DFT results

According to HSE06+rVV10 on r2SCAN+rVV10 geometries, one Ta adatom on free-standing monolayer h-BN with a tetravacancy (one N and its three neighbours removed) with O substituted at all 6 rim sites (adsorption minimum, periodically repeated 68-atom sheet) has a HOMO energy relative to the vacuum level on the atom's side of -4.20 eV and an E_LUMO − E_vac (atom side) of -2.03 eV. According to HSE06+rVV10 on r2SCAN+rVV10 geometries, one Al atom on free-standing monolayer 1H-MoS2 with O in place of one S of the upper face (where it lands from above, in a periodic sheet of 81 atoms) (remark: the spin state depends on the k-mesh) has a HOMO energy relative to the vacuum level on the atom's side of -4.62 eV and an E_LUMO − E_vac (atom side) of -4.25 eV.